Within PBEsol ΔSCF on HSE06 geometries, a Hf atom (bonded to 6 O at 2.01 to 2.16 Å; 4.0 Å from the defect's centre; 4.3 Å into the amorphous HfO2 from the interface) at interstitial O (charge -2; 5.8 Å into the amorphous HfO2 from the interface) in a stack of amorphous HfO2 on amorphous InGaZnO4 (remark: atoms' shifts narrowly missed their lab check; one small model of the interface; includes a wider rearrangement of the stack; atoms move off their sites; the frozen core made Hf's shifts 21% too large in test molecules) is found to have a Hf 4f BE shift vs. the same atom without the defect of -0.60 eV, a Hf 4f core-level shift in the initial-state approximation, with respect to the same atom in the absence of the defect of -0.68 eV and a contribution of final-state screening to the hafnium 4f XPS shift compared with the same atom without the defect of 0.08 eV. Within HSE06 ΔSCF, a Hf atom (bonded to 7 O at 2.04 to 2.25 Å; 4.9 Å into the amorphous HfO2 from the SiO2/HfO2 interface nearest the channel's lower face) in a stack of HfO2/SiO2/Si(001) structure with nitridation of the SiO2 layer (remark: atoms' shifts narrowly missed their lab check; one small model of the interface; a final state kept from drawing electrons into an empty level; the frozen core made Hf's shifts 21% too large in test molecules) is found to have a Hf 4f core-electron binding energy shift (ΔCEBE), with the a-HfO2 interior average set to zero of 0.14 eV. A Hf atom (bonded to 1 H at 1.90 Å and 6 O at 1.98 to 2.50 Å; bonded to the added H; 3.5 Å into the amorphous HfO2 from the interface) at interstitial H (charge -1; 2.9 Å into the amorphous HfO2 from the interface) in a stack of a-HfO2-coated a-SiO2 was studied in r2SCAN ΔSCF on HSE06 geometries (remark: atoms' shifts narrowly missed their lab check; one small model of the interface; includes a wider rearrangement of the stack; the frozen core made Hf's shifts 21% too large in test molecules), where its Hf 4f BE shift (reference: mean peak position inside the amorphous HfO2, defect absent) equals -0.46 eV. A Hf atom (bonded to 6 O at 2.07 to 2.26 Å and 1 Al at 3.10 Å; 2.1 Å from the defect's centre; 1.4 Å into the amorphous HfO2 from the interface) at an O vacancy (charge 0; 0.1 Å into the amorphous Al2O3 from the interface) in a stack of a-HfO2-coated a-Al2O3 was studied in r2SCAN ΔSCF on HSE06 geometries (remark: atoms' shifts narrowly missed their lab check; one small model of the interface; a lower structure may be missing; the frozen core made Hf's shifts 21% too large in test molecules), where its Hf 4f BE shift vs. the same atom without the defect equals -0.44 eV. A Hf atom (bonded to 2 F at 1.93 to 2.08 Å and 5 O at 2.06 to 2.40 Å; bonded to the added F; 1.1 Å into the orthorhombic Hf0.5Zr0.5O2 from the interface) at an O vacancy with added 2 F (charge +1; spin moment 1 μB; at the interface) in a stack of o-Hf0.5Zr0.5O2(100) on a-SiO2 was studied in HSE06 ΔSCF (remark: atoms' shifts narrowly missed their lab check; one small model of the interface; the alloy is an ordered stand-in; the mean of any spin-split line; the frozen core made Hf's shifts 21% too large in test molecules), where its Hf 4f core-level shift vs. the average line in pristine orthorhombic Hf0.5Zr0.5O2 equals 0.27 eV. Within r2SCAN ΔSCF on HSE06 geometries, a Hf atom (bonded to 6 O at 2.02 to 2.23 Å; 3.3 Å from the defect's centre; 0.6 Å into the amorphous HfO2 from the interface) at an O vacancy with added N (charge +5; 1.6 Å into the amorphous In2O3 from the interface) in a stack of a-HfO2-coated a-In2O3 (remark: atoms' shifts narrowly missed their lab check; one small model of the interface; includes a wider rearrangement of the stack; atoms move off their sites; the frozen core made Hf's shifts 21% too large in test molecules) is found to have a Hf 4f BE shift vs. the same atom without the defect of 0.62 eV. A Hf atom (bonded to 5 O at 2.04 to 2.14 Å and 1 F at 2.28 Å; bonded to the added F; 2.9 Å into the amorphous HfO2 from the electrode's outer plane) at F on O's site (1.8 Å into the amorphous HfO2 from the electrode's outer plane) in a stack of amorphous HfO2 between Ti3AlC(001) electrodes was studied in PBEsol ΔSCF on r2SCAN geometries (remark: atoms' shifts narrowly missed their lab check; one small model of the interface; the stack's own moments are left out; without the defect, a final state screened by an electron from the metal, up to 1 eV under the poorly screened one; a final state screened by an electron from the metal, up to 1 eV under the poorly screened one; the frozen core made Hf's shifts 21% too large in test molecules), where its Hf 4f BE shift vs. the same atom without the defect equals 0.12 eV, its Hf 4f core-level shift in the initial-state approximation, with respect to the same atom in the absence of the defect equals 0.34 eV and its contribution of final-state screening to the hafnium 4f XPS shift compared with the same atom without the defect equals -0.22 eV. Within PBEsol ΔSCF on HSE06+D3(BJ) geometries, a Hf atom (bonded to 6 O at 1.96 to 2.23 Å; 4.9 Å from the defect's centre; 2.9 Å into the amorphous HfO2 from the interface) at interstitial H (charge +1; 1.7 Å into the amorphous HfO2 from the interface) in a stack of a-HfO2 on monolayer WSe2 (remark: atoms' shifts narrowly missed their lab check; one small model of the interface; includes a wider rearrangement of the stack; the frozen core made Hf's shifts 21% too large in test molecules) is found to have a Hf 4f BE shift vs. the same atom without the defect of 0.08 eV, a Hf 4f core-level shift in the initial-state approximation, with respect to the same atom in the absence of the defect of 0.09 eV and a contribution of final-state screening to the hafnium 4f XPS shift compared with the same atom without the defect of -0.01 eV.